First-principles data

formula & symmetry & case & method & remark & result \\
\hline
Al$_6$As$_7$B & No. 160 & (0001)-plane biaxial strain: +1.5% & r2SCAN & - & harmonic mean of the directional hole effective masses 0.210 m0; strain energy per atom 5.149 meV per atom; mean in-plane stress σ$_∥$ (positive = tensile) 2.476 GPa \\
LaMgO$_4$Sc & No. 39 & lattice parameters set to MgLaLuO$_4$ values & SCAN & doubtful & harmonic mean of the directional hole effective masses 2.429 m0 \\
yttrium oxide iodide & No. 166 & +2.4% (0001) biaxial strain, out-of-plane dimension fixed & rev-vdW-DF2 & - & harmonic mean of the directional hole effective masses 0.806 m0; strain energy per atom 10.98 meV per atom; mean in-plane stress σ$_∥$ (positive = tensile) 3.031 GPa \\
Na2HfF6 & Immm & - & LDA+U & doubtful & harmonic mean of the directional hole effective masses 3.704 m0 \\
Y3Al3In2N8 & P2/m & on the lattice of Y3Sc3In2N8 & r2SCAN & - & harmonic mean of the directional hole effective masses 0.674 m0 \\
InN$_4$Sc$_2$Y & No. 47 & - & r2SCAN & doubtful & harmonic mean of the directional hole effective masses 0.592 m0 \\
Cd$_4$MgS$_4$Te & No. 44 & - & TASK & doubtful & harmonic mean of the directional hole effective masses 0.595 m0 \\
AgI$_6$In$_2$Y & No. 146 & lattice parameters set to KYIn$_2$I$_6$ values & r2SCAN & - & harmonic mean of the directional hole effective masses 1.488 m0 \\
SrAsH & R3m & -1.5% biaxial strain in the (0001) plane & r2SCAN-L & - & harmonic mean of the directional hole effective masses 0.303 m0; median optical excitation energy 4.332 eV; strain energy per atom 2.659 meV per atom; mean in-plane stress σ$_∥$ (positive = tensile) -1.186 GPa \\
barium magnesium tetrafluoride & No. 63 & uniaxial strain ε = +3% along [010] & LDA & doubtful & harmonic mean of the directional hole effective masses 8.001 m0 \\
Al$_2$O$_5$Sn & No. 58 & - & SCAN & - & harmonic mean of the directional hole effective masses 2.409 m0 \\
YZrNO2 & I212121 & at 4 GPa & r2SCAN & - & harmonic mean of the directional hole effective masses 1.063 m0 \\
MgO$_6$SnY$_2$ & No. 187 & - & r2SCAN & - & harmonic mean of the directional hole effective masses 1.832 m0 \\
BaGeO$_6$Os & No. 163 & - & r2SCAN & doubtful: the gap is so narrow that the bands may be inverted & harmonic mean of the directional hole effective masses 1.966 m0 \\
AsBeCaH & No. 156 & - & PBEsol & - & harmonic mean of the directional hole effective masses 0.378 m0; G$_{VRH}$ 55.52 GPa; VRH Young's modulus 130.8 GPa; second-order elastic constant C$_{11}$ 172.9 GPa; second-order elastic constant C$_{12}$ 40.42 GPa \\
Ruddlesden–Popper O$_7$Sr$_3$Ti$_2$ & - & (110)-plane biaxial strain: -3% & r2SCAN & - & harmonic mean of the directional hole effective masses 1.403 m0; strain energy per atom 25.89 meV per atom; mean in-plane stress σ$_∥$ (positive = tensile) -10.93 GPa \\
Br$_{12}$OsS$_2$ & No. 12 & - & r2SCAN+rVV10 & - & harmonic mean of the directional hole effective masses 2.522 m0; largest on-site spin moment 1.301 Bohr magnetons \\
CaSn$_2$Te$_3$ & No. 164 & - & r2SCAN & - & harmonic mean of the directional hole effective masses 0.129 m0 \\
Al$_2$BiIn$_8$P$_8$Sb & No. 6 & - & r2SCAN & doubtful: the gap is so narrow that the bands may be inverted & harmonic mean of the directional hole effective masses 0.162 m0 \\
discandium trisulfide & No. 70 & uniaxial strain ε = +1.6% along [001] & r2SCAN & - & harmonic mean of the directional hole effective masses 0.527 m0; strain energy per atom 1.885 meV per atom; uniaxial stress σ (positive in tension) 1.748 GPa \\
CaMgPb2P4 & I-4 & - & r2SCAN & - & harmonic mean of the directional hole effective masses 0.335 m0 \\
Ag$_2$Cl$_6$KP & No. 146 & +3% (0001) biaxial strain, out-of-plane dimension fixed & WC & doubtful & harmonic mean of the directional hole effective masses 2.001 m0 \\
CaSnCl4 & C2/m & - & r2SCAN+rVV10 & doubtful & harmonic mean of the directional hole effective masses 1.099 m0 \\
MgPbS$_3$SeSn$_2$ & No. 8 & lattice parameters set to PbCdSn$_2$SeS$_3$ values & PBEsol & - & harmonic mean of the directional hole effective masses 0.179 m0 \\